Simulation summary

Crystal, Functional, Remark, "E_TS − E_IS, with the adsorbed reactant as initial state [eV]"
dissociation step *CCHCHCC → *CHCC + *CHC on the (10-15) facet of Ru, r2SCAN+rVV10//rev-vdW-DF2, the same calculation in rev-vdW-DF2 missed its lab check, 1.07
C2* → 2 C* on the Mo(110) surface, RPBE//rev-vdW-DF2, -, 1.74